DFT results

We ran Stillinger-Weber (force field) on ordered Cd₀.₂₅Hg₀.₇₅S₀.₂₅Te₀.₇₅ in Amm2 ((001)-plane biaxial strain: -0.8%) and found that its ΔE vs. the undeformed cell is 0.675 meV atom⁻¹ and its average in-plane normal stress (+ tensile, − compressive) is -0.445 GPa.

We ran PET-OMat-S (machine-learned potential) on MoSi2-type Ti₂Pd ((100)-plane biaxial strain: -4.5%) and found that its ΔE vs. the undeformed cell is 31.62 meV atom⁻¹ and its average in-plane normal stress (+ tensile, − compressive) is -6.559 GPa.

When hexagonal diamond Si in P63/mmc (+1.5% shear strain between [1-100] and [0001]) is calculated with GGA-PBEsol, the ΔE vs. the undeformed cell is 0.658 meV atom⁻¹ and the stress in shear is 0.705 GPa.

We ran GGA-PBEsol on Ba₂TcH₇ in Cm (strained +4.5% in shear between [001] and [010]) and found that its ΔE vs. the undeformed cell is 0.668 meV atom⁻¹ and its stress in shear is 0.348 GPa.

When MgTiIrAl in F4̄3m ((001)-plane biaxial strain: +0.8%) is calculated with MACE-MPA-0 (machine-learned potential), the ΔE vs. the undeformed cell is 0.820 meV atom⁻¹ and the average in-plane normal stress (+ tensile, − compressive) is 1.087 GPa.

We ran WC on Ga₂Te₅ (digallium pentatelluride) in I4/m ((001)-plane biaxial strain: +2.4%) and found that its ΔE vs. the undeformed cell is 6.007 meV atom⁻¹ and its average in-plane normal stress (+ tensile, − compressive) is 1.035 GPa.

We ran CHGNet 0.3.0 (machine-learned potential) on Ti₂CuPd₅ in I4/mmm ((001)-plane biaxial strain: -2.4%) and found that its ΔE vs. the undeformed cell is 8.340 meV atom⁻¹ and its average in-plane normal stress (+ tensile, − compressive) is -3.735 GPa.

When HfAuAl in F4̄3m ((001)-plane biaxial strain: +0.5%) is calculated with PET-OMAD-S (machine-learned potential), the ΔE vs. the undeformed cell is 0.640 meV atom⁻¹ and the average in-plane normal stress (+ tensile, − compressive) is 1.047 GPa.

When Ge₄C in R3m ((0001)-plane biaxial strain: +1%) is calculated with PET-OMat-S (machine-learned potential), the ΔE vs. the undeformed cell is 1.788 meV atom⁻¹ and the average in-plane normal stress (+ tensile, − compressive) is 1.484 GPa.

We ran Tersoff (force field) on wurtzite Si₀.₅Ge₀.₅ in P6₃mc ((0001)-plane biaxial strain: +2.4%, cell clamped out of plane) and found that its ΔE vs. the undeformed cell is 15.84 meV atom⁻¹ and its average in-plane normal stress (+ tensile, − compressive) is 4.719 GPa.

We ran optB88-vdW on HfSeTe in P3m1 ((0001)-plane biaxial strain: +3%) and found that its ΔE vs. the undeformed cell is 15.32 meV atom⁻¹ and its average in-plane normal stress (+ tensile, − compressive) is 2.898 GPa.

When A-lanthanum oxide (-3% uniaxial deformation along [112̄0]) is calculated with GGA-PBEsol, the ΔE vs. the undeformed cell is 4.359 meV atom⁻¹ and the axial stress under uniaxial loading (tensile positive) is -2.892 GPa.

We ran MACE-MPA-0 (machine-learned potential) on NbW4Mo in C2/m (-3% uniaxial strain along [010]) and found that its ΔE vs. the undeformed cell is 15.19 meV atom⁻¹ and its axial stress under uniaxial loading (tensile positive) is -9.942 GPa.

We ran GGA-PBEsol on zinc-blende ZnS in F-43m (+1.6% biaxial strain in the (110) plane) and found that its ΔE vs. the undeformed cell is 4.459 meV atom⁻¹ and its average in-plane normal stress (+ tensile, − compressive) is 2.299 GPa.

We ran vdW-DF-cx on NaCuC₂ in P4/mmm ((110)-plane biaxial strain: -2%) and found that its ΔE vs. the undeformed cell is 11.44 meV atom⁻¹ and its average in-plane normal stress (+ tensile, − compressive) is -5.481 GPa.

When Mg2CdZnSe4 in Cm (+1.6% biaxial strain in the (001) plane, other dimensions held) is calculated with r²SCAN, the ΔE vs. the undeformed cell is 4.726 meV atom⁻¹ and the average in-plane normal stress (+ tensile, − compressive) is 1.758 GPa.

When CoPt₃ in C2/m ((001)-plane biaxial strain: +3.6%, cell clamped out of plane) is calculated with PET-OMat-S (machine-learned potential), the ΔE vs. the undeformed cell is 53.63 meV atom⁻¹ and the average in-plane normal stress (+ tensile, − compressive) is 14.88 GPa.

We ran PET-OMat-S (machine-learned potential) on Sc2InGaN4 in Amm2 (-2.4% uniaxial strain along [100]) and found that its ΔE vs. the undeformed cell is 4.349 meV atom⁻¹ and its axial stress under uniaxial loading (tensile positive) is -4.167 GPa.

When InGa₂P₃ in P3m1 ((0001)-plane biaxial strain: -1.6%) is calculated with GFN1-xTB (tight binding), the ΔE vs. the undeformed cell is 5.512 meV atom⁻¹ and the average in-plane normal stress (+ tensile, − compressive) is -2.422 GPa.

We ran rVV10 on InGa₅Te₃Se₃ in Cm (-2% uniaxial deformation along [010]) and found that its ΔE vs. the undeformed cell is 2.154 meV atom⁻¹ and its axial stress under uniaxial loading (tensile positive) is -1.198 GPa.

When CuAu-ordered copper indium diselenide ((001)-plane biaxial strain: -1.5%) is calculated with GGA-PBEsol, the ΔE vs. the undeformed cell is 2.319 meV atom⁻¹ and the average in-plane normal stress (+ tensile, − compressive) is -1.008 GPa.

We ran SevenNet-l3i5+D3(BJ) (machine-learned potential) on HfS₂ (hafnium disulfide) in R3̄m (+0.5% uniaxial deformation along [0001]) and found that its ΔE vs. the undeformed cell is 0.081 meV atom⁻¹ and its axial stress under uniaxial loading (tensile positive) is 0.237 GPa.

When SrCO₃ (strontium carbonate) in R3m ((112̄0)-plane biaxial strain: -2.25%, cell clamped out of plane) is calculated with MACE-MPA-0 (machine-learned potential), the ΔE vs. the undeformed cell is 5.476 meV atom⁻¹ and the average in-plane normal stress (+ tensile, − compressive) is -3.020 GPa.

When ZnHfN2 in P3m1 (+4.5% uniaxial strain along [0001], other dimensions held) is calculated with rMS-RPBEl, the ΔE vs. the undeformed cell is 25.84 meV atom⁻¹ and the axial stress under uniaxial loading (tensile positive) is 14.41 GPa.

When trigonal selenium (strained +2.25% in shear between [0001] and [11̄00]) is calculated with PET-MAD-S 1.6+D3(BJ) (machine-learned potential), the ΔE vs. the undeformed cell is 0.702 meV atom⁻¹ and the stress in shear is 0.354 GPa.

We ran optB88-vdW on ZrSe2 in R-3m (+0.75% biaxial strain in the (0001) plane) and found that its ΔE vs. the undeformed cell is 1.083 meV atom⁻¹ and its average in-plane normal stress (+ tensile, − compressive) is 0.903 GPa.

When ZnTe (zinc telluride) in P6₄22 ((112̄0)-plane biaxial strain: -1.2%) is calculated with DFT-LDA, the ΔE vs. the undeformed cell is 2.499 meV atom⁻¹ and the average in-plane normal stress (+ tensile, − compressive) is -1.388 GPa.

When Pb₃Sn₃SeS₅ in Cm ((100)-plane biaxial strain: +0.75%) is calculated with r²SCAN, the ΔE vs. the undeformed cell is 0.486 meV atom⁻¹ and the average in-plane normal stress (+ tensile, − compressive) is 0.357 GPa.

We ran r²SCAN on CaMgTe₂ in R3̄m ((0001)-plane biaxial strain: -1.2%) and found that its ΔE vs. the undeformed cell is 2.401 meV atom⁻¹ and its average in-plane normal stress (+ tensile, − compressive) is -1.092 GPa.

When BiSbO₃ in Pna2₁ (+3% axial strain along [100] at fixed cross-section) is calculated with SevenNet-0 (machine-learned potential), the ΔE vs. the undeformed cell is 2.294 meV atom⁻¹ and the axial stress under uniaxial loading (tensile positive) is 1.309 GPa.

When ordered Cd₀.₇₅Zn₀.₂₅Se₀.₇₅Te₀.₂₅ in Pm ((010)-plane biaxial strain: -2.4%) is calculated with Stillinger-Weber (force field), the ΔE vs. the undeformed cell is 10.74 meV atom⁻¹ and the average in-plane normal stress (+ tensile, − compressive) is -2.608 GPa.

We ran DFT-LDA on CdAs₂ (cadmium diarsenide) in I4₁22 (-1.6% uniaxial deformation along [001]) and found that its ΔE vs. the undeformed cell is 1.300 meV atom⁻¹ and its axial stress under uniaxial loading (tensile positive) is -1.049 GPa.